DFT results

formula & symmetry & case & functional & remark & result \\
\hline
SnCdSiGeO7 & P1 & - & mBJ & doubtful & hole effective mass (harmonic mean over directions) 2.381 m_0 \\
PbSnZr2Sr4O12 & P4/m & - & vdW-DF-cx & doubtful & hole effective mass (harmonic mean over directions) 2.642 m_0 \\
GeHfSiO6 & P2 & - & DFT (PBEsol) & doubtful & hole effective mass (harmonic mean over directions) 2.565 m_0 \\
GaAl5As5P & Pm & - & DFT (PBEsol) & - & hole effective mass (harmonic mean over directions) 0.337 m_0 \\
ordered In0.5Ga0.5S0.5Se0.5 & P3m1 & two-dimensional structure, 2 layers thick & DFT-LDA & - & hole effective mass (harmonic mean over directions) 1.893 m_0 \\
ordered Na0.5Li0.5Ta0.5Nb0.5O3 & R3 & - & DFT-LDA & - & hole effective mass (harmonic mean over directions) 2.880 m_0 \\
TiCs2BrICl4 & I4mm & - & DFT-LDA & - & hole effective mass (harmonic mean over directions) 0.746 m_0; mixing enthalpy with respect to I4mm Cs2TiBrI5 and I4mm Cs2TiBrCl5 8.099 meV atom⁻¹ \\
Ge3SSeTe & Cm & - & DFT-LDA & doubtful & hole effective mass (harmonic mean over directions) 0.072 m_0 \\
Si3As3N & P63/m & - & revTPSS & - & hole effective mass (harmonic mean over directions) 0.336 m_0 \\
TiHfMgSrO6 & Pmm2 & - & PBE+U & - & hole effective mass (harmonic mean over directions) 1.711 m_0 \\
In2Ga2AlP5 & Cm & - & r2SCAN meta-GGA & - & hole effective mass (harmonic mean over directions) 0.258 m_0 \\
ordered TlGaSe0.5TeS0.5 & Pm & - & DFT (PBEsol) & doubtful: the gap is so narrow that the bands may be inverted & hole effective mass (harmonic mean over directions) 0.458 m_0 \\
WSSe & P-3m1 & two-dimensional structure, 4 layers thick & r2SCAN meta-GGA & - & hole effective mass (harmonic mean over directions) 0.683 m_0 \\
ordered CdBiO2Br0.5Cl0.5 & Pm & - & PBE+D3 & doubtful & hole effective mass (harmonic mean over directions) 1.496 m_0 \\
ordered AlSb0.25As0.75 & P-43m & - & DFT (PBE) & - & hole effective mass (harmonic mean over directions) 0.188 m_0; Voigt–Reuss–Hill shear modulus 36.28 GPa; polycrystalline Young's modulus (Hill) 91.02 GPa; highest phonon frequency at q = 0 for the cell used in the calculation 375.9 cm⁻¹; mixing enthalpy with respect to F-43m AlSb and F-43m AlAs 28.14 meV atom⁻¹ \\
ordered HfSn0.5Si0.5O4 & Pm & - & DFT (PBEsol) & - & hole effective mass (harmonic mean over directions) 1.961 m_0; highest phonon frequency at q = 0 for the cell used in the calculation 858.6 cm⁻¹ \\
Cu8O2SeS & F-43m & - & DFT (PBE) & - & hole effective mass (harmonic mean over directions) 0.516 m_0 \\
SnHf2S6 & C2/m & - & r2SCAN+rVV10 & - & hole effective mass (harmonic mean over directions) 0.664 m_0 \\
ordered Hf0.75Zr0.25O2 & P1 & - & AM05 & - & hole effective mass (harmonic mean over directions) 1.786 m_0 \\
Y3LiS3Se2 & P-62m & - & DFT (PBE) & doubtful & hole effective mass (harmonic mean over directions) 0.941 m_0 \\
Hf3SeS5 & P31m & - & revPBE & - & hole effective mass (harmonic mean over directions) 0.617 m_0 \\
Nb2Se3SBr4 & Cm & - & SCAN & - & hole effective mass (harmonic mean over directions) 1.585 m_0 \\
InScO3 & P-3m1 & - & r2SCAN meta-GGA & - & hole effective mass (harmonic mean over directions) 2.386 m_0 \\
Cd2Zn2Te3Se & Fmm2 & - & PBE+D3 & - & hole effective mass (harmonic mean over directions) 0.147 m_0 \\